r2SCAN+rVV10 run on K3Nb2Se11 in P2_1/c, monoclinic finished: nearest neighbours (Nb–Se) = 2.37 Å, nearest neighbours (Se–Se) = 2.37 Å, nearest neighbours (K–Se) = 3.26 Å
r2SCAN run on Sc3MgC in Pm-3m finished: states at the Fermi level per eV per atom of its element (Sc 3d) = 0.58, states at the Fermi level per eV per atom of its element (C 2p) = 0.032
r2SCAN+rVV10 run on Ag2AuAsTe4 in P2/m finished: electrons per atom (filled shells, Ag 4d) = 9.8, band centre from the Fermi level (filled shells, Ag 4d) = -4.51 eV, electrons per atom (filled shells, Au 5d) = 9.6, band centre from the Fermi level (filled shells, Au 5d) = -4.77 eV, electrons per atom (filled shells, As 4s) = 1.9, band centre from the Fermi level (filled shells, As 4s) = -10.78 eV
r2SCAN run on Y3AlVS7 in P63 finished: mean field temperature = 416 K, magnon bandwidth = 84 meV, fastest magnon speed = 40 km/s
r2SCAN shifted to the HSE06 gap run on Sr3CaPa2N6 in C2/m finished: refractive index at long wavelengths = 2.47, electronic permittivity = 6.11, refractive index at 589 nm = 2.67, birefringence at long wavelengths = 0.128, birefringence at 589 nm = 0.171, onset of direct absorption at 1 per μm = 2.28 eV
r2SCAN run on LaTcSiN in P4/nmm, tetragonal finished: electrons per atom (filled shells, Si 3p) = 2.4, band centre from the Fermi level (filled shells, Si 3p) = -3.75 eV, electrons per atom (filled shells, N 2p) = 4.1, band centre from the Fermi level (filled shells, N 2p) = -3.73 eV
r2SCAN run on LiTlBi2O6 in R3, rhombohedral finished: mean Bader charge (Li) = 0.91 e, mean Bader charge (Tl) = 1.56 e, mean Bader charge (Bi) = 2.28 e, mean Bader charge (O) = -1.17 e
r2SCAN run on CaMg8Rh4 in I4/mmm, tetragonal finished: absorption of a small sphere in water (400 to 700 nm) = 23 μm²/μm³, absorption of a small sphere in water (700 to 1350 nm) = 6.7 μm²/μm³
r2SCAN run on YPd6Au2 in P4_2/mnm, tetragonal finished: interband ε2 (0.5 eV) = 62, interband ε2 (0.75 eV) = 37, interband ε2 (1 eV) = 31, interband ε2 (1.25 eV) = 24, interband ε2 (1.5 eV) = 21, interband ε2 (2 eV) = 17
r2SCAN run on CrV2S4 in C2/m, monoclinic finished: bulk over shear modulus = 1.35, longitudinal sound speed = 6.38 km/s, transverse sound speed = 3.89 km/s, mean sound speed = 4.30 km/s, Debye temperature = 504 K, minimum lattice thermal conductivity = 1.2 W/(m K)
r2SCAN+rVV10 shifted to the HSE06 gap run on Rb2TcCl4F2 in C2/m, monoclinic finished: refractive index at long wavelengths = 1.79, electronic permittivity = 3.19, refractive index at 589 nm = 1.83, birefringence at long wavelengths = 0.180, birefringence at 589 nm = 0.214, Abbe number = 23
r2SCAN run on Ti2TaB4 in Immm, orthorhombic finished: interband ε2 (3 eV) = 16, interband ε2 (5 eV) = 9.3
r2SCAN+U run on Rb3CaMn2F9 in P-3m1, trigonal finished: quadrupole coupling size (Mn) = 0.894 MHz, highest NQR line (Mn) = 0.268 MHz
r2SCAN+U run on Rb2CrPu3O12 in C2/m, monoclinic finished: field gradient Vzz (Rb) = -0.70 ×10²¹ V/m², field gradient's asymmetry (Rb) = 0.45, quadrupole coupling size (Rb) = 2.25 MHz, highest NQR line (Rb) = 1.16 MHz, field gradient Vzz (Cr) = 2.22 ×10²¹ V/m², field gradient's asymmetry (Cr) = 0.34
r2SCAN+rVV10 run on Ba2CaAu3Bi4 in P-4m2, tetragonal finished: shear modulus = 19.2 GPa, Young's modulus = 51.5 GPa, Poisson ratio = 0.34, density = 9.60 g/cm³, hydrostatic bulk modulus = 53.4 GPa, universal anisotropy index = 0.03
r2SCAN+U run on MgZnNiF6 in P-31c, trigonal finished: bulk over shear modulus = 2.27, longitudinal sound speed = 6.33 km/s, transverse sound speed = 3.34 km/s, mean sound speed = 3.73 km/s, Debye temperature = 500 K, minimum lattice thermal conductivity = 1.5 W/(m K)